DFT results

Compound  Space group  Case  Method  Remark  Result
elementary step H₂* → 2H* on Rh(111) with an O precoverage of 11.9 × 10¹⁴ atoms/cm²  -  A = 1.01 nm²  harmonic transition-state theory on RPBE//rev-vdW-DF2  -  log10 of the reverse rate constant in s⁻¹ at 300 °C, per site at unit coverages 10.2; log10 of the probability of reaction per impinging gas molecule at 300 °C, provided the layer does not block it -4.5
Si dangling bond back-bonded to three N atoms near the interface of Si₃N₄ on the polar faces of GaN  -  1.0 Å into the amorphous Si3N4 from interface 2, the N face, (000-1), of GaN against Si3N4, total charge 0, reaction: Si• + HF → Si-F + H  RPBE + transition-state theory with a kT/h prefactor  one path at one site in one model; the released atom ends up bonded, not free; not checked against measurements  log10(kf/s⁻¹) with zero-point energy correction at 125 °C 9.8; log10(kf/s⁻¹) with zero-point energy correction at 400 °C 11.3
vacant N site close to the coherent, pseudomorphic Al₀.₂₅Ga₀.₇₅N/GaN(0001) interface  -  6.0 Å from interface 1 into the Al₀.₂₅Ga₀.₇₅N facing the Ga-polar (0001) face of GaN, bonded to 1 Al plus 3 Ga  hybrid DFT (HSE06)  one site in one model; one charge is only metastable; this method missed its lab check  ε(+1/0) − E_VBM, GaN 3.26 eV; energy from the +1/0 defect transition level up to the GaN CBM -0.05 eV; ε(+1/0) − E_VBM, Al₀.₂₅Ga₀.₇₅N 3.42 eV; energy from the +1/0 defect transition level up to the Al₀.₂₅Ga₀.₇₅N CBM 0.30 eV; ε(0/-1) − E_VBM, GaN 3.42 eV; energy from the 0/-1 defect transition level up to the GaN CBM -0.21 eV
2D monolayer MoS₂ with substituted S sites at an areal density of 11.5 nm⁻² (2 O per site)  -  removal of one surface atom as MoO3(g), cell area 1.40 nm²  rev-vdW-DF2//r²SCAN+rVV10  not checked against measurements; a rebuilt layer, which a real surface needn't reach; an upper bound  lowest removal energy found among the sites, with any ligands supplied by the surface 5.53 eV
CH2CN adsorbed on Al/Co-terminated CoAl(110)  -  -  RPBE//rev-vdW-DF2  the same calculation in rev-vdW-DF2 missed its lab check  E_f [CH₄(g)/NH₃(g)/H₂(g) reference] 3.38 eV
splitting of adsorbed SiHN(C(CH₃)(NCH₃))(CH₃) into surface-bound SiH and N,N'-dimethylacetamidinate fragments on the (101̄5) face of ruthenium  -  Me-amd: N,N'-dimethylacetamidinate  rev-vdW-DF2  not checked against measurements  energy of reaction with all species adsorbed separately -0.57 eV
β-Ga₂O₃  -  Hg on the Ga site, 6-fold O-coordinated Ga site, mean distance 2.00 Å, total magnetic moment 1 μB for q = 0 and 0 μB for q = -1  DD-r²SCAN  -  (−/0) charge transition level above the VBM 2.21 eV; (−/0) charge transition level below the CBM 3.33 eV
CCHCHO/Co(0001) adsorption system  -  -  optB88-vdW//rev-vdW-DF2  the same calculation in rev-vdW-DF2 missed its lab check  E_f [CH₄(g)/H₂O(g)/H₂(g) reference] 3.48 eV
HCHO* → CH₂* + O* on the Si-terminated NiSi₂(111) surface  -  -  rev-vdW-DF2  -  transition-state C–O bond length for the bond being broken 2.17 Å; modulus of the imaginary harmonic frequency of the transition structure on a rigid slab 299 cm^-1; net atomic Bader charges summed over the adsorbate in the transition state -1.79 e; zero-point vibrational energy correction to the forward reaction barrier -0.09 eV
GeAsSe  Pnna  Ta interstitial  hybrid DFT (HSE06)  this charge state isn't settled  distance between Ta and its nearest neighbor Se in the +4 charge state 2.41 Å; distance between Ta and its nearest neighbor Se in the +3 charge state 2.49 Å; distance between Ta and its nearest neighbor Ge in the +2 charge state 2.50 Å; distance between Ta and its nearest neighbor Ge in the +1 charge state 2.50 Å; distance between Ta and its nearest neighbor Se in the 0 charge state 2.48 Å; distance between Ta and its nearest neighbor Se in the -1 charge state 2.48 Å
gas-phase dissociative ionization e⁻ + InMe(OtBu) → InMe⁺ + OtBu + 2 e⁻  -  -  r²SCAN-D4//ωB97X-D3(BJ)  not checked against measurements  thermochemical threshold Eth(0 K) 9.28 eV
cristobalite-like GeSe2  I-42d  C on Se's site  DD-RSH-CAM  -  distance between C and its nearest neighbor Se in the 0 charge state 1.81 Å; off-center displacement of C (charge state 0) 0.61 Å; distance between C and its nearest neighbor Se in the -1 charge state 1.87 Å; off-center displacement of C (charge state -1) 1.12 Å; distance between C and its nearest neighbor Se in the -2 charge state 1.87 Å; off-center displacement of C (charge state -2) 0.86 Å